Calculations on intermetallic Ag₂Cu₇Al₃ in Imm2 with PET-MAD-S 1.6 (machine-learned potential) yield a bulk modulus of 125 GPa. Calculations on intermetallic Ta₂PtAl₃ in P6₃/mmc with EAM (force field) (remark: doubtful: it relaxed to a cell whose proportions differ from the given one's by over 8%) yield a bulk modulus of 134 GPa. With r2SCAN, we obtain for CuSTeY in P2₁/c a bulk modulus of 66 GPa. Calculations on intermetallic Ni₈CuAu in C2/m with r2SCAN yield a bulk modulus of 199 GPa.